Simulation summary

compound & space group & system & functional & remark & result \\
\hline
B1 MgO & - & B(Mg)-Sc(Mg) complex, charge 0, C1 symmetry, local vibrational mode: the highest of 2 & r2SCAN & its lab check passed, but had no case like this & harmonic frequency ω 885 cm^-1; mode wavenumber in the harmonic approximation (defect B as B-10 rather than B-11) 912 cm^-1; ¹⁸O-labelled mode wavenumber in the harmonic approximation (label replacing one ¹⁶O at 1.47 Å from the B of the defect) 872 cm^-1 \\
amorphous SiO₂ with 4.1 F atoms/nm² & - & C atom (bonded to 3 H and C; one of 4 alike) of intact adsorbed Hf(NEtMe)4, surface coverage 0.69 nm⁻² & HSE06 ΔSCF on r²SCAN+rVV10 geometries & its lab check passed, but had no case like this; one small patch, and a learned potential made the glass; the surface is metastable, as it has a lower form & C 1s binding energy (referenced to the vacuum level of the adsorbate-free surface, calibrated to one measured line) 290.58 eV \\
SiMeCl3 adsorbed on bare monoclinic HfO2(-111) & - & coverage 0.76 × 10¹⁴ cm⁻², molecular state & r²SCAN+rVV10 & not checked against measurements; at best metastable, as a reacted form is lower in r2SCAN+rVV10 & E_slab+ads − E_slab − E_ads,free -1.56 eV \\
C interstitial near the nitrided SiO₂/4H-SiC interface on the polar faces & - & 5.5 Å into the amorphous SiO2 from interface 1, the Si face, (0001), of 4H-SiC against nitrided SiO2, bonded to 1 O + 1 Si at charge +2, bonded to 1 O + 2 Si at charge -1, Fermi level at the VBM of 4H-SiC, against graphite & HISS & one site in one model; includes a wider rearrangement of the stack; not checked against measurements & formation energy (q = +2) 2.54 eV; formation energy (q = 0) 4.13 eV \\
an O vacancy with added N near the interface of amorphous HfO2 on amorphous InGa3Zn2O8 & - & 2.5 Å into the amorphous InGa3Zn2O8 from interface 1 & TASK & one site in one model; shallow levels aren't counted; includes a wider rearrangement of the stack; a more oxidized form may be more stable; its depth differs with its charge & stable charge state at the a-InGa₃Zn₂O₈ VBM 5 e \\
an O vacancy holding one H in amorphous In-Ga-Mg oxide (In:Ga:Mg = 1:1:1) & - & - & DD-PBE0 & a learned potential made the glass; not checked against measurements & SD over sites of the lowest one-hop barrier from H on a metal to a hydroxyl, charge state +1 0.31 eV; standard deviation of the easiest single hop's barrier height over sites, for H hopping from metal to metal in charge state +1 0.66 eV \\
O2 adsorbed on GaAs(100)-(2×2), ending in As dimers with one H each & - & coverage 0.78 per nm², intact & RPBE-D3//r²SCAN+rVV10 & not checked against measurements; a bond of the surface opens & E_slab+ads − E_slab − E_ads,free -0.92 eV \\
4H-SiC & P6₃mc, hexagonal & C(Si)-Mg(Si) complex, 4H host, defect of charge -2 at the Si site having 4 C atoms between 1.88 and 1.89 Å away & r2SCAN & such values missed their lab check & initial-state Si 2p core-level binding energy shift relative to the pristine crystal for an atom 4.5 Å from the defect center -0.73 eV \\
gas-phase proton-transfer reaction Zr(OH)₂F₂ + H₂O → Zr(OH)₃F + HF & - & - & ωB97M-V//ωB97X-D3(BJ) & this method missed its lab check on transition metals' reaction enthalpies & Δ_rH(298 K) 50.9 kJ mol⁻¹; reaction free energy ΔG at 100 °C and 1 bar 49.9 kJ mol⁻¹; reaction free energy ΔG at 200 °C and 1 bar 49.5 kJ mol⁻¹; reaction free energy ΔG at 300 °C and 1 bar 48.8 kJ mol⁻¹; reaction free energy ΔG at 400 °C and 1 bar 48.1 kJ mol⁻¹ \\
conversion of the ring species cyclo[CH₂CH₂CH₂CH₂CH₂]* to cyclo[CH₂CH₂CH₂CH₂CH]* with release of H* onto Al/Ru-terminated RuAl(110) & - & - & harmonic transition-state theory on r²SCAN+rVV10//rev-vdW-DF2 & the same calculation in rev-vdW-DF2 missed its lab check on barriers; the slab's lower magnetic state isn't used & log10 of the forward rate constant in s⁻¹ at 200 °C 6.7; log10 of the forward rate constant in s⁻¹ at 300 °C 7.8; log10 of the forward rate constant in s⁻¹ at 400 °C 8.5; log10 of the reverse rate coefficient in s⁻¹ per surface site at 300 °C, for unit coverages of the reacting species 3.9; log10 of the probability of reaction per surface impingement from the gas at 300 °C -1.6 \\
Zn₄SeS₃ & P4̄3m, cubic & Siᵢ, alloy with ordered site occupancies & r2SCAN & the spin is unsure; a lower state may be missing & local magnetic moment on the Si atom in charge state -1, within its PAW sphere 0.19 μB \\
α-Al₂O₃ & R3̄c, rhombohedral & C(O)-Cl(O) complex, charge 0, spin 1/2, about C1 symmetry, nucleus: Al with 5 O at 1.86 to 2.08 Å and 1 C at 1.90 Å, 1.9 Å from the atom with the most spin & HSE06 & the isotropic part lacks core polarization & ²⁷Al Fermi contact coupling A_iso -16.0 MHz; axial part b of the aluminum-27 hyperfine interaction (A∥ = A_iso + 2b) 3.77 MHz \\